According to r²SCAN molecular dynamics, the Si PKA in Si (silicon) (space group No. 227) (4 Si nearest neighbours, 144-atom supercell at 0 K, initial velocity ~3° from [211] and 22° from the vector to one of those neighbours, aimed to miss the Si atom 2.2 Å ahead by 0.9 Å) (remark: not checked against measurements; may be too low, as the damage wasn't relaxed; from the kinematics of one head-on collision with a free atom) has a minimum incident Xe ion energy to transfer the threshold displacement energy (any surviving defect) of 25.8 eV and an electron beam energy threshold for any lasting displacement damage of 165 keV.
At the ωB97M-V//ωB97X-D3(BJ) level, the gas-phase dissociative electron attachment e⁻ + CrS2 → CrS⁻ + S (remark: not checked against measurements; spin-contaminated) shows a 0 K thermochemical threshold energy of 1.40 eV.